When WMoB4 (R3m) is calculated with r2SCAN, the shear modulus of elasticity is 240 GPa and the elastic modulus is 577 GPa.
We ran r2SCAN on Os2IrB6 (Pmmn) and found that its volumetric mass density is 12.73 g/cm^3, its formation energy ΔE_cp relative to the most competing phases is 36 meV per atom, its E_coh per atom is 6.90 eV/atom and its electronic density of states at the Fermi level N(E_F) is 0.30 per eV per atom.
When a (101) slab of tetragonal Ba1 P1 Sb1 Zn1 (P4/nmm) is calculated with r2SCAN+rVV10, the E_surf is 0.6 J/m^2.
We ran r2SCAN+rVV10 on LiLaSnBi (P4/nmm) and found that its atomic volume is 28 Å^3/atom.
We ran PBEsol on LiPd2As (Fm-3m) and found that its atomic volume is 14 Å^3/atom.
We ran PBEsol on hexagonal K7LiTe (potassium lithium telluride) (P-6m2) and found that its room-temperature resistivity is 12 μΩ-cm.
We ran r2SCAN+rVV10 on thortveitite-type Sc2Ge2O7 (C2/m) and found that its atomic volume is 12 Å^3/atom.
When Li6Cd5SnSb4 (I-4) is calculated with r2SCAN, the optical dielectric constant is 14.47.